Computed values

When neutral interstitial Ge in Ge3N4 (I-43d) (28-atom cell, Ge-rich) is calculated with LAK (remark: doubtful: it includes the strain energy of another functional's geometry), the ΔEf is 8.56 eV.
When a neutral Si-on-Sn antisite in SnSi7 (Amm2) (32-atom cell, Sn-rich) is calculated with PBEsol, the ΔEf is -0.73 eV.
When a neutral S vacancy in 2H-MoS2 (P63/mmc) (24-atom cell, S-rich) is calculated with rev-vdW-DF2, the ΔEf is 3.25 eV.
We ran r²SCAN+rVV10 on a neutral Te interstitial in HfPtSe2Te2 (P3m1) (24-atom cell, from the pure elements) (remark: doubtful: it includes the strain energy of another functional's geometry) and found that its ΔEf is 2.86 eV.
When a neutral vacant In site (site 2 of 2) in YScInN3 (Pmmm) (24-atom cell, from the pure elements) is calculated with SevenNet-l3i5+D3(BJ) (machine-learned potential), the ΔEf is 4.89 eV.
When a neutral Se vacancy (next to 2 Hf and 1 Ta) in a sheet of HfZrTaSe6 (27-atom cell, from the pure elements) is calculated with PBEsol, the ΔEf is 2.95 eV.
We ran LAK on a neutral In interstitial in In2AsSb (P3m1) (36-atom cell, from the pure elements) (remark: doubtful: it includes the strain energy of another functional's geometry) and found that its ΔEf is 2.19 eV.
We ran PET-OMat-S (machine-learned potential) on a neutral vacant Sn site (site 2 of 4) in SnC (R3m) (32-atom cell, C-rich) and found that its ΔEf is 3.94 eV.
We ran optB88-vdW on a neutral vacant S site in GeS (R3m) (32-atom cell, S-rich) (remark: doubtful: it includes the strain energy of another functional's geometry) and found that its ΔEf is 2.05 eV.
We ran optB88-vdW on a neutral vacant S site (next to 3 Nb) in MoNbS4 (P-6m2) (24-atom cell, from the pure elements) (remark: doubtful: it includes the strain energy of another functional's geometry) and found that its ΔEf is 2.67 eV.
We ran LDA on a neutral vacant Zn site in cubic ZnS (32-atom cell, Zn-rich) and found that its ΔEf is 4.10 eV.
We ran PBE on a neutral In-on-Al antisite (site 2 of 2) in ordered In0.25Al0.75Sb (Pmm2) (32-atom cell, from the pure elements) (remark: doubtful) and found that its ΔEf is 0.15 eV.
We ran optB88-vdW on a neutral vacant Se site (site 1 of 4) in TaMo3S4Se4 (P3m1) (36-atom cell, from the pure elements) (remark: doubtful: it includes the strain energy of another functional's geometry) and found that its ΔEf is 2.66 eV.
When a neutral vacant Te site in ordered ZnSe0.5Te0.5 (P3m1) (36-atom cell, from the pure elements) is calculated with PBE, the ΔEf is 2.63 eV.
When a neutral vacant Se site in ordered GaTe0.5Se0.5 (P-6m2) (32-atom cell, from the pure elements) is calculated with SevenNet-l3i5 (machine-learned potential) (remark: doubtful: it includes the strain energy of another functional's geometry), the ΔEf is 2.32 eV.
We ran r2SCAN on a neutral Nb-on-In antisite in Nb6AlIn (Pm-3) (32-atom cell, from the pure elements) and found that its ΔEf is -0.17 eV.
We ran PET-OMAD-S (machine-learned potential) on a neutral Ga-on-Mg antisite in spinel MgGa2O4 (Fd-3m) (28-atom cell, from the pure elements) and found that its ΔEf is 3.01 eV.
We ran SCAN on a neutral Pb-on-Se antisite in ordered PbS0.5Se0.5 (P4/nmm) (32-atom cell, from the pure elements) (remark: doubtful: it includes the strain energy of another functional's geometry) and found that its ΔEf is 2.83 eV.
When a neutral Si-on-Ni antisite (site 1 of 2) in orthorhombic Ni2Si (24-atom cell, Ni-rich) is calculated with vdW-DF-cx (remark: doubtful: it includes the strain energy of another functional's geometry), the ΔEf is 3.28 eV.
When a neutral Si vacancy in Si (Ia-3) (32-atom cell, from the pure elements) is calculated with PBEsol (remark: doubtful: it includes the strain energy of another functional's geometry), the ΔEf is 2.02 eV. Experimentally, Si (Fd-3m) has a vacancy formation energy of 3.6 eV (error 0.2 eV).
When a neutral vacant Ti site in TiAl3 (C2/m) (24-atom cell, Ti-rich) is calculated with SCAN (remark: doubtful: it includes the strain energy of another functional's geometry), the ΔEf is 2.32 eV.
We ran PBE on a neutral H interstitial in HfZrO4 (Pc) (24-atom cell, from the pure elements) (remark: doubtful: it includes the strain energy of another functional's geometry) and found that its ΔEf is 2.33 eV.
We ran PBEsol on a neutral Co-on-Fe antisite in CoFe (P21/m) (32-atom cell, Fe-rich) and found that its ΔEf is 0.09 eV.
When neutral interstitial Se in BiSeI (Pnma) (24-atom cell, from the pure elements) is calculated with rev-vdW-DF2 (remark: doubtful: it includes the strain energy of another functional's geometry), the ΔEf is 1.31 eV.